DFT results

Calculations on HfTi3 [P63/mmc] (start: r²SCAN) with G₀W₀@r²SCAN yield a G0W0 electron lifetime at 2 eV of 2.5 fs, an electron λ$_{inel}$ (2 eV, G₀W₀) of 0.6 nm, an inelastic lifetime τ of 2 eV holes in the G0W0 approximation of 3.1 fs, a G0W0 hole inelastic mean free path at 2 eV of 0.8 nm and an electron λ$_{inel}$ (5 eV, G₀W₀) of 0.3 nm.
With G₀W₀@r²SCAN, we obtain for C15 YNi$_{2}$ a G0W0 electron lifetime at 2 eV of 6.7 fs, an electron λ$_{inel}$ (2 eV, G₀W₀) of 1.6 nm, an electron λ$_{inel}$ (5 eV, G₀W₀) of 0.8 nm, an inelastic lifetime τ of 2 eV holes in the G0W0 approximation of 3.5 fs and a G0W0 hole inelastic mean free path at 2 eV of 0.5 nm.